Calculated properties

When phosphorus replacing nitrogen ($\mathrm{P_{N}}$) (next to 3 Hf and 3 Zr) in trigonal TiZrHfN$_{3}$ (space group P3m1) (dopant: P, 8.33%) is calculated with r²SCAN, the lattice constant a is 3.207 angstrom, the unit-cell parameter c is 7.806 angstrom, the doped-site bond distance d$_{avg}$, averaged over the 6 nearest neighbours is 2.424 angstrom and the volume change per atom is 4.628 %.
We ran r²SCAN on neutral iron on the copper site ($\mathrm{Fe_{Cu}}$) (next to 2 Co, 6 Cu and 4 Fe) in tetragonal Cu$_{3}$Co$_{3}$Fe$_{2}$ (space group P4mm) (32 atoms per supercell) and found that its density of states within about 0.4 eV of the Fermi energy is 0.661 states/eV per atom, its spin polarisation of the electronic states near the Fermi level is -60.06 %, its net spin magnetisation per cell is 46.6 μB and its largest local magnetic moment (spin contribution) is 2.948 μB.
When the (001) surface of hessite (Ag$_{2}$Te) (15.2 Å thick layer) is calculated with PET-OMat-S+D3(BJ) (machine-learned potential), the γ$_{surf}$ is 0.74 J/m².
When trigonal CdMgS$_{2}$ (space group P3m1) is calculated with revPBE+D3, the theoretical band-gap energy is 2.00 eV.
We ran PBE on MoRu3 (space group Fm-3m) and found that its density of states within about 0.4 eV of the Fermi energy is 1.568 states/eV per atom, its spin polarisation of the electronic states near the Fermi level is -6.26 % and its largest local magnetic moment (spin contribution) is 1.021 μB.
When orthorhombic HgCd$_{4}$Te$_{5}$(100) surface (space group Imm2) (9.2 Å thick layer) is calculated with r²SCAN, the electron affinity (EA) is 3.78 eV.
We ran LDA on the (010) surface of orthorhombic NiGe (space group Pnma) (3.4 Å film) and found that its density of states within about 0.4 eV of the Fermi energy is 0.652 states/eV per atom.
When an atomically thin sheet of monoclinic BiSbTe$_{3}$ (space group P2/m) (1L) is calculated with PBE+D4, the electron affinity (EA) is 3.54 eV.